Computed values

formula; symmetry; system; theory; remark; result
YLuCl6; C2; free-standing 2D crystal, 2 layers; PBE+D3(BJ); -; "mean nearest-neighbour distance 2.602 angstrom; vertical height h between the lowest and highest atoms 8.959 angstrom; average interlayer spacing 5.996 angstrom"
cobalt monoaluminide; R-3m; (10-10) surface, 6.2 Å film; PBEsol; -; "mean nearest-neighbour distance 2.405 angstrom; z_max − z_min of the slab's atomic positions 5.088 angstrom; minimum atomic pair distance r_min 2.393 angstrom"
wurtzite gallium monophosphide; P6_3mc; (10-10) surface, 10.1 Å film; PBE; -; "mean nearest-neighbour distance 2.338 angstrom; z_max − z_min of the slab's atomic positions 8.282 angstrom; minimum atomic pair distance r_min 2.272 angstrom"
TiMn2Sn; Ama2; (100) surface, 8.8 Å film; PBEsol; doubtful; "mean nearest-neighbour distance 2.473 angstrom; z_max − z_min of the slab's atomic positions 7.153 angstrom; minimum atomic pair distance r_min 2.354 angstrom"
TiNiCuZn; P4mm; (110) surface, 8.6 Å film; PBE; -; "mean nearest-neighbour distance 2.480 angstrom; z_max − z_min of the slab's atomic positions 6.676 angstrom; minimum atomic pair distance r_min 2.386 angstrom"
layered LiMoO2; R-3m; (11-20) surface, 4.1 Å film; PBEsol; -; "mean nearest-neighbour distance 2.002 angstrom; z_max − z_min of the slab's atomic positions 2.828 angstrom; minimum atomic pair distance r_min 1.977 angstrom"
Bi5SbTe9; Cm; sheet, 1 layer; r2SCAN+D3(BJ); -; "mean nearest-neighbour distance 3.068 angstrom; vertical height h between the lowest and highest atoms 7.548 angstrom; lattice parameter a 4.359 angstrom; b 22.64 angstrom"
dibarium silicide; Fm-3m; (111) surface, 18.5 Å film; r²SCAN; -; "mean nearest-neighbour distance 3.473 angstrom; z_max − z_min of the slab's atomic positions 16.35 angstrom; minimum atomic pair distance r_min 3.460 angstrom"
Ga2AlBAs4; P3m1; (11-20) surface, 9.6 Å film; PBEsol; -; "mean nearest-neighbour distance 2.283 angstrom; z_max − z_min of the slab's atomic positions 8.490 angstrom; minimum atomic pair distance r_min 2.006 angstrom"
CrNiTe2; P-3m1; (11-20) surface, 6.0 Å film; PBE; doubtful; "mean nearest-neighbour distance 2.584 angstrom; z_max − z_min of the slab's atomic positions 4.210 angstrom; minimum atomic pair distance r_min 2.506 angstrom"
PAsO4; Pnma; free-standing 2D crystal, 1 layer; r2SCAN+D3(BJ); -; "mean nearest-neighbour distance 1.575 angstrom; vertical height h between the lowest and highest atoms 4.984 angstrom; lattice parameter a 5.072 angstrom; b 7.249 angstrom"
GaAlNP; P3m1; (11-20) surface, 8.9 Å film; PBE; -; "mean nearest-neighbour distance 1.999 angstrom; z_max − z_min of the slab's atomic positions 8.079 angstrom; minimum atomic pair distance r_min 1.804 angstrom"